[MACE-MPA-0 (machine-learned potential)] Pd3Se2 (R32): GH = 18.85 GPa, aggregate Young's modulus Y (VRH) = 51.55 GPa, elastic stiffness coefficient c11 = 93.31 GPa, elastic stiffness coefficient c12 = 56.45 GPa, elastic stiffness coefficient c13 = 42.08 GPa, elastic stiffness coefficient c33 = 113.8 GPa
[SevenNet-l3i5+D3(BJ) (machine-learned potential)] YCd2PO6 (R-3): GH = 68.11 GPa, aggregate Young's modulus Y (VRH) = 182.3 GPa, VRH Poisson's ratio = 0.339, longitudinal sound speed in the polycrystalline material = 6.615 km/s, aggregate shear-wave velocity VS = 3.269 km/s, elastic-constant Debye temperature TD = 484.3 K
[PET-OMat-S (machine-learned potential)] CaPb2SnTe4 (P2/m): GH = 20.19 GPa, aggregate Young's modulus Y (VRH) = 51.86 GPa, VRH Poisson's ratio = 0.284, longitudinal sound speed in the polycrystalline material = 3.196 km/s, aggregate shear-wave velocity VS = 1.754 km/s, elastic-constant Debye temperature TD = 179.2 K
[DFT (r2SCAN)] CaNbNO2 (P4mm): GH = 48.91 GPa, aggregate Young's modulus Y (VRH) = 126.7 GPa, elastic stiffness coefficient c11 = 252.1 GPa, elastic stiffness coefficient c12 = 62.98 GPa, elastic stiffness coefficient c13 = 83.12 GPa
[PET-MAD-S 1.6 (machine-learned potential)] Zr3ZnC (Pm-3m): GH = 90.03 GPa, aggregate Young's modulus Y (VRH) = 222.8 GPa, elastic stiffness coefficient c11 = 295.9 GPa, elastic stiffness coefficient c12 = 64.17 GPa, elastic stiffness coefficient c44 = 75.98 GPa, VRH Poisson's ratio = 0.237
[PET-MAD-S 1.6+D3(BJ) (machine-learned potential)] HgPbCl6 (R-3): GH = 5.70 GPa, aggregate Young's modulus Y (VRH) = 16.05 GPa, elastic stiffness coefficient c11 = 40.00 GPa, elastic stiffness coefficient c12 = 23.66 GPa, elastic stiffness coefficient c13 = 21.24 GPa, elastic stiffness coefficient c33 = 51.23 GPa
[DFT (PBEsol)] ordered Sc0.5In0.5YN2 (C2/m): GH = 108.4 GPa, aggregate Young's modulus Y (VRH) = 270.7 GPa, VRH Poisson's ratio = 0.249, longitudinal sound speed in the polycrystalline material = 7.196 km/s, aggregate shear-wave velocity VS = 4.162 km/s
[DFT (PBEsol)] scheelite-type BaWO4 (I41/a): GH = 25.12 GPa, aggregate Young's modulus Y (VRH) = 66.54 GPa, elastic stiffness coefficient c11 = 98.09 GPa, elastic stiffness coefficient c12 = 59.64 GPa, elastic stiffness coefficient c13 = 44.13 GPa, elastic stiffness coefficient c33 = 83.16 GPa
[DFT (PBEsol)] ordered SnS0.6Te0.4 (C2/m): GH = 27.54 GPa, aggregate Young's modulus Y (VRH) = 70.03 GPa, VRH Poisson's ratio = 0.272, longitudinal sound speed in the polycrystalline material = 3.846 km/s, aggregate shear-wave velocity VS = 2.154 km/s, elastic-constant Debye temperature TD = 239.6 K
[DFT (PBEsol)] ZnBi2ZrO6 (R3): GH = 26.21 GPa, aggregate Young's modulus Y (VRH) = 72.28 GPa, elastic stiffness coefficient c11 = 187.6 GPa, elastic stiffness coefficient c12 = 119.7 GPa, elastic stiffness coefficient c13 = 52.69 GPa
[DFT (PBEsol)] Ba2In2O5 (P4/mmm): GH = 28.66 GPa, aggregate Young's modulus Y (VRH) = 78.80 GPa, elastic stiffness coefficient c11 = 160.1 GPa, elastic stiffness coefficient c12 = 151.5 GPa, elastic stiffness coefficient c13 = 59.08 GPa
[MACE-MPA-0 (machine-learned potential)] V3C2N (Immm): GH = 166.6 GPa, aggregate Young's modulus Y (VRH) = 425.8 GPa, VRH Poisson's ratio = 0.278, longitudinal sound speed in the polycrystalline material = 9.567 km/s, aggregate shear-wave velocity VS = 5.306 km/s, elastic-constant Debye temperature TD = 848.3 K
[MACE-MPA-0 (machine-learned potential)] In2BiSbO8 (Immm): GH = 63.72 GPa, aggregate Young's modulus Y (VRH) = 166.4 GPa, VRH Poisson's ratio = 0.306, longitudinal sound speed in the polycrystalline material = 5.653 km/s, aggregate shear-wave velocity VS = 2.991 km/s, elastic-constant Debye temperature TD = 419.3 K
[SevenNet-0 (machine-learned potential)] Sc6Pd3Li2Ag (Immm): GH = 8.60 GPa, aggregate Young's modulus Y (VRH) = 24.82 GPa, highest Γ-point phonon frequency of the simulation cell = 282.5 1/cm, formation energy referenced to the Fm-3m phases of Sc2PdAg and Sc2PdLi = -8.703 meV/atom, VRH Poisson's ratio = 0.442, longitudinal sound speed in the polycrystalline material = 3.998 km/s
[PET-OMAD-S+D3(BJ) (machine-learned potential)] SrB2S4 (Cccm): GH = 30.20 GPa, aggregate Young's modulus Y (VRH) = 75.51 GPa, VRH Poisson's ratio = 0.250, longitudinal sound speed in the polycrystalline material = 5.398 km/s, aggregate shear-wave velocity VS = 3.117 km/s, elastic-constant Debye temperature TD = 392.2 K
[DFT (r2SCAN)] Sc2Se3 (Immm): GH = 34.96 GPa, aggregate Young's modulus Y (VRH) = 85.73 GPa, VRH Poisson's ratio = 0.226, longitudinal sound speed in the polycrystalline material = 4.731 km/s, aggregate shear-wave velocity VS = 2.814 km/s